SnAt2, sheet
functional: sX-LDA
ionization energy: 6.18 eV

Mg2Ga2S5, sheet, two layers, parallel, S over Ga
functional: r2SCAN+D4
ionization energy: 5.74 eV

CaMgSbI, sheet, two layers, parallel, I over Ca
functional: HSE06+D3
ionization energy: 5.58 eV

SiS2, sheet, two layers, turned 180°, S over a deeper S
functional: r2SCAN+D4
ionization energy: 6.71 eV

PbAt2, sheet, two layers, parallel, At over a deeper At
functional: r2SCAN+rVV10
ionization energy: 6.00 eV

Sc2Se3 (scandium(III) selenide), freestanding sheet, bilayer, 180° twist, Se above subsurface Se
functional: DFT-r2SCAN
ionization energy: 6.65 eV

Po2Bi2S, freestanding sheet, two monolayers stacked with a 180° twist, polonium above polonium
functional: rev-vdW-DF2
ionization energy: 4.99 eV

Te2As2S, sheet, two layers, turned 180°, Te over S
functional: rVV10
ionization energy: 5.05 eV

LuOBr (lutetium oxybromide), freestanding sheet, parallel bilayer, Br-on-Br stacking
functional: r2SCAN+D3(BJ)
ionization energy: 7.43 eV

GaSe (gallium(II) selenide), freestanding sheet, bilayer, 180° twist, Se above subsurface Se
functional: HSEsol
ionization energy: 5.99 eV

GeP (germanium phosphide), freestanding sheet, 2L, θ = 180°, P atop Ge
functional: DFT (LDA)
remark: doubtful
ionization energy: 5.14 eV

Sb2SSe2, freestanding sheet, 2L, θ = 180°, Se atop S
functional: HSE06+D3
ionization energy: 5.53 eV

GaAlSeS, sheet, two layers, turned 180°, Se over Se
functional: DFT (LDA)
remark: doubtful
ionization energy: 5.16 eV